crystal & space group & system & lab value & theory & remark & result \\
\hline
(100)-oriented tetragonal Ag2NaAsO4 surface & I-42m, no. 121 & 4.9 Å thick film & - & PBEsol & - & ionization energy 4.81 eV \\
trigonal tantalum tungsten vanadium sulfide TaWV2S8 & P3m1, no. 156 & neutral W antisite on the vanadium site (W(V)) (site 2 of 2), 36 atoms per supercell & - & rev-vdW-DF2 & - & density of states within about 0.4 eV of the Fermi level 0.473 states/eV per atom; spin polarisation near the Fermi level -7.48 %; net spin moment of the cell 2.543 μB; largest spin moment on one atom 0.781 μB \\
rhombohedral tantalum niobium tungsten sulfide TaNb2WS8 & R3m, no. 160 & neutral Ta antisite on the Nb site (TaNb) (site 2 of 2), 36 atoms per supercell, pure elements as reference & - & SevenNet-0 (machine-learned potential) & doubtful: it includes the strain energy of another functional's geometry & defect formation energy -0.16 eV \\
monoclinic Pd-Au compound PdAu & C2/m, no. 12 & Zn on the Au site (ZnAu), 1-in-18 replacement & - & r2SCAN & - & lattice constant a 9.399 Å; lattice constant b 2.859 Å; lattice constant c 4.869 Å; mean distance from the doped site to its 12 nearest neighbours 2.797 Å; change in volume per atom -0.664 % \\
SiGe & P4122 & (001) surface, 9.7 Å film, hydrogen-capped & Si0.5Ge0.5 (alloy, amorphous): optical gap = 1.43 eV (film, hydrogenated a-Si,Ge:H, about 50 at.% Ge, magnetron sputtered, Tauc plot) & PBEsol & - & calculated band gap 1.16 eV \\
hexagonal Pt-Pd compound PtPd & P-6m2, no. 187 & neutral Pd antisite on the Pt site (PdPt), in the platinum-rich limit, using a cell of 36 atoms & - & r²SCAN+rVV10 & doubtful: it includes the strain energy of another functional's geometry & defect formation energy 0.04 eV \\
orthorhombic yttrium tin germanide Y3Sn3Ge & Cmcm, no. 63 & - & - & PET-MAD-S 1.6 (machine-learned potential) & - & elastic Debye temperature 269.1 K \\
(101)-oriented tetragonal Pd-Ag compound Pd5Ag surface & P4/mmm, no. 123 & 10.7 Å thick film & - & r2SCAN & - & density of states within about 0.2 eV of the Fermi level 1.558 states/eV per atom \\
(100)-oriented tetragonal magnesium lanthanum rhodium silicide MgLaRhSi2 surface & I-4m2, no. 119 & 4.1 Å thick film & - & HISS & - & calculated band gap 0.00 eV \\
Ti2Mo2Rh & I4/mmm & - & - & HSE12s & - & density of states within about 0.4 eV of the Fermi level 0.323 states/eV per atom \\
trigonal tantalum niobium tungsten carbide Ta2NbWC2 & P3m1, no. 156 & - & - & PBEsol & - & energy of formation -0.50 eV/atom \\
Al2ZnO4 spinel & - & Se on the O site (SeO), 1-in-16 replacement & - & PBEsol & - & calculated widest gap near the Fermi level 2.180 eV; calculated gap between filled and empty levels 2.180 eV \\